Simulation summary

* β-Si3N4, substitutional Se on the N site, charge +2, spin 1/2, on the N site with 3 Si at a mean 1.73 Å, about C3h symmetry, nucleus: Si with 3 N at 1.68 to 1.69 Å and 1 Se at 2.25 Å, 2.25 Å from the atom with the most spin, mean of 3 alike: DD-PBE0 on HSE06 geometries spin density integrated over the atom's Voronoi cell 0.001 electrons